Calculated properties

Crystal & Symmetry & Case & Method & Remark & Result \\
\hline
m-hafnium dioxide & - & Y_Hf-Li_i pair, charge +1, spin 1/2, about C1 symmetry, nucleus: O with 3 Hf at 2.03 to 2.18 Å, 2.75 Å from the atom with the most spin & HSE06 & a lower, rearranged state exists & ¹⁷O principal hyperfine coupling constant (smallest in magnitude) -0.37 MHz; ¹⁷O principal hyperfine coupling constant (middle by magnitude) -0.82 MHz; largest-magnitude principal value of the ¹⁷O hyperfine tensor -26.1 MHz; core-polarization contribution to the ¹⁷O isotropic hyperfine coupling constant 7.10 MHz \\
rhodium aluminide (RhAl) & Pm-3m, No. 221 & rhenium impurity atoms dissolved, Δμi ≤ 0 and vacancy E_f ≥ 0 as the only bounds on the rich limits, no limits from other compounds & optB86b-vdW on r2SCAN geometries & the same calculation in r2SCAN missed its lab check & activation energy for Rh-vacancy-mediated diffusion at equilibrium under Rh-rich conditions, referenced to the most stable site 6.09 eV; Rh-rich equilibrium activation enthalpy of diffusion via V_Al, with its most stable site as the zero of energy 3.84 eV; Al-rich equilibrium activation enthalpy of diffusion via V_Rh, with its most stable site as the zero of energy 4.36 eV; activation energy for Al-vacancy-mediated diffusion at equilibrium under Al-rich conditions, referenced to the most stable site 9.03 eV \\
gaseous ReO(OH) & - & name: hydroxooxorhenium & binary-encounter-Bethe (BEB) theory on G0W0 levels//ωB97X-D3(BJ) & not checked against measurements & total electron ionization cross section at 8 eV 0.00888 Å²; total electron ionization cross section at 10 eV 0.333 Å²; total electron ionization cross section at 12 eV 0.928 Å²; total electron ionization cross section at 15 eV 2.01 Å²; total electron ionization cross section at 20 eV 4.01 Å²; total electron ionization cross section at 30 eV 6.61 Å² \\
wurtzite InN & P63mc & W on In's site, charge +3, no free-carrier scattering, averaged over directions & r2SCAN + T-matrix and Boltzmann transport & this method missed its lab check on dopants that give free carriers; the defect's scattering is probably a little low & defect concentration for a 10% reduction in lattice thermal conductivity at 300 K 3.8e+18 cm⁻³; defect concentration for a 50% reduction in lattice thermal conductivity at 300 K 6.7e+19 cm⁻³ \\
adsorbate-free Co(0001) & - & band of the skeletal bend at C bonded to two C, Co and N (mixed with the skeletal bend at CH bonded to two C and Co; the 2nd highest in wavenumber of 3 such; one mode per cell) at the reacting site after the step aniline → NHPh* + H* (aniline dissociates at a bond to H), cell area 0.8 nm² & rev-vdW-DF2 & such values missed their lab check in r2SCAN+rVV10; the product may have lower forms & harmonic frequency 486 cm^-1 \\
wurtzite AlN with Ca on 8.33% of the cation sites and Ti on 8.33% of the cation sites & - & (0001) film at -2% biaxial strain, one quasi-random Al40Ca4Ti4N48 cell, uniform polarization reversal through the layered hexagonal structure & LDA & the same calculation in r2SCAN+rVV10 missed its lab check; real films switch at far lower fields & theoretical intrinsic coercivity from the steepest slope of the polarization-reversal path, forward 39.7 MV/cm; intrinsic coercive field from max. dE/dP along the path, backward switching 38.7 MV/cm \\
aqueous conversion of [Hf(C6H10NO4)(OH)(H2O)2] (distorted capped trigonal prismatic, singlet, ligand bound by 2 alcohol O, 1 amine N and 1 carboxyl O) to [Hf(C6H11NO4)(OH)2] (octahedral, singlet, ligand bound by 1 alcohol O, 1 alcohol OH, 1 amine N and 1 carboxyl O, protonated at coordinated alcohol O) & - & balanced by liquid water; ligand, in any protonation state: bicinate & r2SCAN-D4/SMD//B3LYP-D4 with no outer waters & not checked against measurements & ΔG⦵ at 25 °C -3.3 kJ/mol \\
interstitial H in amorphous In-Sn oxide (In:Sn = 9:1) & - & mean over samples & r2SCAN + transition-state theory & a learned potential made the glass; the activation energy is too high, to judge by measurements on In-Ga-Zn oxides & log10 diffusion coefficient (cm²/s) of the defect with charge +1 at T = 100 °C -17.8; log10 diffusion coefficient (cm²/s) of the defect with charge +1 at T = 200 °C -14.5; log10 diffusion coefficient (cm²/s) of the defect with charge +1 at T = 300 °C -12.3; log10 diffusion coefficient (cm²/s) of the defect with charge +1 at T = 400 °C -10.8 \\
isolated Ni adatom on Re(0001) at an A step (square microfacet) & - & - & PBEsol & the same calculation in r2SCAN+rVV10 missed its lab check on barriers & activation energy for adatom hopping on the upper terrace 0.401 eV; hopping activation energy along the base of the step 0.976 eV; step-edge crossing barrier for a downward hop, referenced to the adatom at the upper edge 0.683 eV; ES barrier for descent by hopping, E_saddle(step) − E_saddle(terrace) 0.327 eV; step-edge exchange barrier for downward transport, referenced to the adatom at the upper edge 0.744 eV; ES barrier for descent by exchange, E_saddle(step) − E_saddle(terrace) 0.388 eV \\
TiCpCl3 adsorbed on Al-terminated Al3Ti(110) precovered with 5.0 C2H5 per nm² & - & surface cell area 1.4 nm² & r2SCAN+rVV10//rev-vdW-DF2 & the same calculation in rev-vdW-DF2 missed its lab check on clean surfaces; may include the slab's own magnetism; it binds differently on the clean surface & coverage-induced change in adsorption energy from the clean surface (positive if weaker) 0.62 eV \\
amorphous indium zinc oxide with an atomic In:Zn ratio of 2:1 & - & O atom (bonded to 3 In and 1 Zn; 3.90 Å from the defect) at interstitial H (charge +1; as a hydroxyl; nearest metals In at 2.7 Å, In at 2.8 Å, Zn at 2.8 Å, In at 2.9 Å and In at 3.1 Å) & r2SCAN & such values missed their lab check; a learned potential made the glass; the sign means little, as η is near 1 & oxygen-17 quadrupolar coupling C_Q -1.50 MHz; EFG asymmetry parameter η 0.91 \\
H-terminated 4H-SiC(000-1) (one H per top C) with 6.1 H per nm² replaced by F & - & reaction H(surface) + 1/2 F2(g) → F(surface) + 1/2 H2(g), 0.98 nm² surface cell & RPBE//r2SCAN+rVV10 & r2SCAN+rVV10 missed its lab check on metals; a rebuilt layer, which a real surface needn't reach; on the hexagonally stacked one of this polytype's two terraces & avg. reaction energy, zero to current coverage -2.19 eV \\
single interstitial Li atom in a-MoN & - & relaxation started from the biggest holes in the network, averaged over sites & PBEsol on r2SCAN geometries & the same calculation in r2SCAN missed its lab check; a learned potential made the glass; the glass settled further at some sites; single hops understate the barrier to diffusion & Em of the easiest single hop 1.02 eV; saddle-point solution energy of the lowest-barrier hop vs. bulk Li 0.01 eV \\
beta-gallia & - & C_O-V_O pair, O sites: CN = 3 to Ga, d_avg = 1.91 Å, and CN = 4 to Ga, d_avg = 2.01 Å, M = 1 μB (q = -1), 0 μB (q = -2), metastable at q = -2 & HISS + one-dimensional multiphonon theory with HSE06 coupling & one charge is never the lowest (negative U); such values missed their lab check badly, and real capture can be far faster & σn(T = 300 K) for direct multiphonon capture of an electron at a defect of charge -1 8.9e-16 cm² \\
Ba-doped polar orthorhombic Hf0.25Zr0.75O2 (Pca2₁) with Ba on 6.25% of cation sites and charge-compensating vacancies on 3.12% of O sites & - & cell relaxed to zero stress, single Zr23Hf7Ba2O62 SQS, lowest-energy polarization inversion path found with no imposed uniformity, 32 f.u. & HSE06 on r2SCAN+rVV10 geometries & not checked against measurements & ferroelectric switching barrier 32.4 meV per formula unit \\
diffusion of the pair of substitutional S and a vacancy on Si sites along the (110) twin boundary in MnP-type NiSi & - & - & PBEsol & not checked against measurements & migration energy barrier in the [001] direction 1.84 eV; migration energy barrier in the [1-10] direction 1.84 eV; lowest-direction migration energy relative to bulk 0.28 eV; migration barrier in the easiest direction minus the bulk's, plus the segregation energy -0.64 eV \\
Sc–O bond scission in Sc(OH)2(H2O)-OSc(OH)2(H2O), a molecular model of Sc2O3, via acidic hydrolysis with H3O⁺ in water & - & hydrolytic pathway, 1 M etchant, 3 added explicit waters & ωB97M-V/C-PCM//B3LYP-D4 & this method missed its lab check; the change with temperature is unreliable; the metal has fewer neighbors than in many solids, so may react far more easily than its film; the metal may hold too few waters; ωB97M-V's barriers on metals are below measured ones; forms with a further bridge, which can be much lower, were left out & log10(k_Eyring/s⁻¹) per bond at 80 °C with 1 mol/L etchant 5.4; log10(k_Eyring/s⁻¹) per bond at 160 °C with 1 mol/L etchant 6.5 \\
InGaZnO4 quenched into the amorphous state at 270 K ps⁻¹ & - & In atom (with a share of the trapped electrons; neighbours O at 2.08, 2.10 and 2.23 Å; nearest metal Zn at 2.66 Å; 1.57 Å from the defect) at an O vacancy with one H 3.5 Å away (charge -1; as H on metal; the missing O was bonded to 1 In and 3 Zn; the metals nearest to the vacant site are In at 1.6 Å, In at 1.8 Å, Zn at 2.0 Å, Zn at 3.6 Å and In at 3.9 Å) & LAK on r2SCAN geometries & such values missed their lab check, which had only other elements; a learned potential made the glass; metals trap two of the electrons, and in HSE06 such forms are almost never as stable as charge +1; includes a lasting rearrangement of the glass & QCC C_Q for In-115 334 MHz; EFG asymmetry parameter η 0.88 \\
SiHCl3 adsorbed on Si-terminated CoSi2(111) precovered with 2.7 Me-amd per nm² & - & 1.49 nm² cell, Me-amd: N,N'-dimethylacetamidinate & rev-vdW-DF2 & the layer has a lower arrangement that the search missed & q_ads (Bader) -0.04 e; change in surface work function after adsorption 0.15 eV; highest harmonic wavenumber of the adsorbate 2206 cm^-1 \\
the aqueous conversion of [Cd(C2H7O7P2)(H2O)4]⁺ (octahedral, singlet, ligand bound by 1 alcohol OH and 1 phosphoryl O, protonated at coordinated alcohol O and phosphoryl O ×3) to [Cd(C2H7O7P2)(H2O)3]⁺ (octahedral, singlet, ligand bound by 1 alcohol OH and 2 phosphoryl O, protonated at coordinated alcohol O and phosphoryl O ×3) & - & balanced by liquid water; ligand, in any protonation state: 1-hydroxyethane-1,1-diphosphonate & LC-ωPBE-D3(BJ)/SMD//B3LYP-D4 with no outer waters & not checked against measurements & ΔG⦵ at 25 °C -5.9 kJ/mol \\
P21/c Hf0.5Zr0.5O2 with S substituting for 6.25% of the anions & - & cell and ions relaxed to zero stress, single Hf16Zr16O60S4 SQS cell & r2SCAN+rVV10 & not checked against measurements & ΔE vs. Pca2_1 -58.5 meV per formula unit \\
β-silicon nitride & - & Re_Si, charge +2, spin 1/2, about Cs symmetry, nucleus: N with 2 Si at 1.78 to 1.80 Å and 1 Re at 1.84 Å, 1.84 Å from the atom with the most spin, mean of 2 alike & HSE06 & - & l = 1 component of the spin population in the atom's PAW sphere -0.006 electrons \\
amorphous gallium zinc oxide with an atomic Ga:Zn ratio of 2:1 & - & Zn atom (bonded to 4 O; 3.37 Å from the defect) at an O vacancy holding one H (charge +1; as H on metal; the missing O was bonded to 2 Ga and 2 Zn; nearest metals Zn at 1.9 Å, Ga at 1.9 Å, Zn at 2.4 Å, Ga at 2.4 Å and Zn at 3.4 Å) & HSE06 on r2SCAN geometries & such values missed their lab check; a learned potential made the glass & C_Q(⁶⁷Zn) 17.3 MHz \\
Si(OEt)4 adsorbed on bare θ-TaN(0001), ending in Ta & - & undissociated, 1.12 molecules/nm² & rev-vdW-DF2 & the same calculation in r2SCAN+rVV10 missed its lab check; the surface is metastable, as it has a lower form; at best metastable, as a reacted form is lower in r2SCAN+rVV10 & adsorption energy (negative if bound) -2.52 eV \\
gaseous Mg(SiH3)2 & - & name: bis(silyl)magnesium & binary-encounter-Bethe (BEB) theory on G0W0 levels//ωB97X-D3(BJ) & not checked against measurements & peak position of the electron-impact ionization cross section 51 eV \\
amorphous In-Ga-Zn-O (In:Ga:Zn = 2:1:1) & - & In atom (neighbours O at 2.08, 2.18, 2.21, 2.28 and 2.31 Å; H at 2.02 Å; nearest metal Zn at 2.96 Å; 2.02 Å from the defect) at an O vacancy with one H 2.0 Å away (charge 0; as H on metal; the missing O was bonded to 2 In and 2 Zn; the metals nearest to the vacant site are In at 2.1 Å, In at 2.2 Å, Zn at 2.2 Å, Zn at 2.4 Å and Zn at 3.4 Å) & LAK on r2SCAN geometries & a learned potential made the glass; it may ionize in a larger cell; this form is never the stable one in HSE06 & integrated s spin density within the atom's PAW sphere 0.008 electrons; p contribution to the atom's net spin in its projector augmented-wave (PAW) sphere 0.009 electrons; net spin of d character in the atom's projector augmented-wave sphere 0.002 electrons \\
Pb2ZrTiO6 & R3m & Au on Zr's site, in the growth that favours it most, with chemical potentials relative to the elements of 0 eV for Au and -9.04 eV for Zr & r2SCAN with HSE06 band edges & not checked against measurements & formation energy at the VBM for charge state +1 1.63 eV; formation energy at the VBM for charge state 0 3.01 eV; formation energy at the VBM for charge state -1 4.21 eV; formation energy at the VBM for charge state -3 6.72 eV; formation energy ΔEf with the Fermi level at the center of the bandgap 0.90 eV \\
hydroxylated rutile SnO2(110) with 4.7 terminal and 4.7 bridging OH groups per nm² & - & reaction O-SnMe(NMe2)2* + H2O → O-SnMe(NMe2)(OH)* + HNMe2 (co-reactant's ligand exchange; following O-H* + SnMe(NMe2)3 → O-SnMe(NMe2)2* + HNMe2; the grafted Sn is bonded to one O and one OH of the surface), 1.29 nm² surface cell & HSE06-D3(BJ)//r2SCAN+rVV10 & r2SCAN+rVV10 missed its lab check on barriers; a barrierless path may exist; a lower path may exist; a structure isn't fully relaxed; charge probably enters the slab's conduction band, so it's sensitive to the k-mesh and method; no saddle was found; sensitive to the slab's thickness & overall barrier height, largest energy difference between any state and a later, higher one, counting desorption 0.93 eV \\
C-type yttrium(III) oxide & - & Cu_Y, charge -1, spin 1/2, on the Y site with 6 O at a mean 2.28 Å, about C1 symmetry, nucleus: O with 1 Cu at 2.13 Å and 3 Y at 2.24 to 2.34 Å, 2.13 Å from the atom with the most spin & HSE06 & - & isotropic hyperfine parameter a for ¹⁷O -33.8 MHz; anisotropic ¹⁷O hyperfine coupling constant b (A∥ = a + 2b) -13.4 MHz; ¹⁷O NQCC -2.54 MHz; EFG asymmetry parameter η 0.45; net spin within the atom's Voronoi cell 0.077 electrons; PAW-sphere s spin population of the atom 0.004 electrons \\
amorphous In-Ga-Zn oxide (In:Ga:Zn = 3:1:1) & - & O atom (bonded to 4 In; 2.53 Å from the defect) at an O vacancy with one H 3.9 Å away (charge -1; as H on metal; the missing O was bonded to 2 In and 1 Zn; the metals nearest to the vacant site are Ga at 1.1 Å, Zn at 1.8 Å, Zn at 2.0 Å, In at 3.3 Å and Zn at 3.4 Å) & HSE06 on r2SCAN geometries & such values missed their lab check; a learned potential made the glass; it may ionize in a larger cell; metals trap two of the electrons, and in HSE06 such forms are almost never as stable as charge +1 & oxygen-17 quadrupolar coupling C_Q 2.02 MHz \\
(100) surface of LiF & - & ligand transfer F* + SiBr4 → Br* + SiFBr3, which hands Br to a top Li atom (originally bonded to 5 F), 1.18 nm² surface cell & r2SCAN+rVV10 & - & equilibrium length of the newly formed Br-Li bond in the optimized product structure 2.55 Å \\
a-Zr2Al2O7 & - & one triplet O2 molecule, at one cell's bottleneck, in a ring of 4 Al, 3 Zr and 7 O atoms, centred 1.49 Å from the nearest atom of the undisturbed glass, closest contact O to Al 2.04 Å & r2SCAN+rVV10 & not checked against measurements; a learned potential made the glass; bonds of the glass change; the search can miss sites where the gas takes an electron or reacts; for the intact gas, which may also react with the glass; the gas is partly an ion, which semilocal DFT favours; a lower path may be missing & gas permeation barrier, taken as the maximum insertion energy along the easiest path through the glass with respect to the free gas 4.35 eV; migration barrier from the lowest-energy site to the highest saddle point on the most favorable path through the glass 3.77 eV; ZPE-corrected minus uncorrected permeation barrier 0.05 eV \\